DFT (LDA) predicts that CdAl2(100) surface [#71] (13.0 Å thick layer) (remark: doubtful: it includes the strain energy of another functional's geometry) has a surface energy σ of 0.89 J/m².